DFT results

At the HSE06 level, monoclinic Na₁₅Zr₈O₂₄F (space group Cm, No. 8) shows a density of 4.03 g/cm3.
At the r²SCAN+U+rVV10 level, CrSnF7 (space group P2/c) shows a calculated band gap Eg of 3.10 eV.